| formula | symmetry | method | result |
|---|---|---|---|
| CuAg3Ba4 | Pmm2, #25 | DFT (r2SCAN) | cell parameter a 4.692 angstrom; b lattice parameter 4.832 angstrom; lattice constant c 12.53 angstrom |
| Pb2As3O6Br | P2_1/m, #11 | hybrid DFT (HSE06) | cell parameter a 8.452 angstrom; b lattice parameter 5.381 angstrom; lattice constant c 10.88 angstrom |
| Ge3As2P | C2/m, #12 | HSE06+D3 | cell parameter a 16.06 angstrom; b lattice parameter 3.718 angstrom; lattice constant c 9.584 angstrom; crystal density 4.775 g/cc; average distance from each atom to its closest neighbor 2.390 angstrom; conventional unit cell angle β 104.3 degrees |
| WHfC | P31m, #157 | DFT (r2SCAN) | cell parameter a 5.403 angstrom; lattice constant c 4.965 angstrom |